First-principles data

Mg2La2Sb2N (space group I4/mmm), neutral La interstitial, 35-atom cell, from the pure elements
functional: PET-OMat-S (machine-learned potential)
defect formation energy: 3.11 eV

cubic MgIrRhAl (space group F-43m, no. 216), neutral aluminum-on-rhodium antisite defect, 32-atom cell, from the pure elements
functional: mBEEF
remark: doubtful: it includes the strain energy of another functional's geometry
defect formation energy: 0.98 eV

WMoGeSi3 (space group P4/mmm), neutral Si vacancy (next to 4 Ge, 1 Mo, 1 Si and 4 W), 48-atom cell, from the pure elements
functional: optPBE-vdW
remark: doubtful: it includes the strain energy of another functional's geometry
defect formation energy: 1.32 eV

Sc2Zn2Sn (space group P4/mbm), neutral Sc vacancy, 30-atom cell, from the pure elements
functional: r2SCAN+SOC
remark: doubtful: it includes the strain energy of another functional's geometry
defect formation energy: 3.07 eV

trigonal Ba3Ru2BiO9 (space group P-3m1, no. 164), neutral vacancy on the oxygen sublattice (next to 2 Ru), 30-atom cell, from the pure elements
functional: DFT-HSE06
remark: doubtful: it includes the strain energy of another functional's geometry
defect formation energy: 2.72 eV

orthorhombic Y3Si (space group Pnma, no. 62), neutral vacancy on the yttrium sublattice (3-fold site), 32-atom cell, Y-rich
functional: DFT-PBEsol
defect formation energy: 2.15 eV

SnSi2Ge3 (space group P21), neutral Sn-on-Ge antisite (next to 1 Si and 3 Sn), 24-atom cell, from the pure elements
functional: DFT-PBEsol
defect formation energy: 0.50 eV

rhombohedral Pt2CuZn (space group R-3m, no. 166), neutral vacancy on the platinum sublattice, 36-atom cell, from the pure elements
functional: BEEF-vdW
remark: doubtful: it includes the strain energy of another functional's geometry
defect formation energy: 1.10 eV

hexagonal Mg14CuAl (space group P-6m2, no. 187), neutral aluminum self-interstitial, 48-atom cell, from the pure elements
functional: DFT-PBEsol
remark: doubtful: a reported test of magnetic order or of stability may not show what is said of it
defect formation energy: 0.25 eV

monoclinic Ba8RhPtAg2 (space group P2/m, no. 10), neutral rhodium self-interstitial, 24-atom cell, from the pure elements
functional: r2SCAN+SOC
remark: doubtful: it includes the strain energy of another functional's geometry
defect formation energy: 0.27 eV

hexagonal W3MoS6Se2 (space group P-6m2, no. 187), neutral vacancy on the sulfur sublattice (site 3 of 3), 36-atom cell, from the pure elements
functional: DFT (LDA)
remark: doubtful: it includes the strain energy of another functional's geometry
defect formation energy: 3.72 eV

cubic Mg4Rh7As6 (space group Im-3m, no. 229), neutral vacancy on the rhodium sublattice (4-fold site), 34-atom cell, from the pure elements
functional: DFT-PBEsol
defect formation energy: 1.43 eV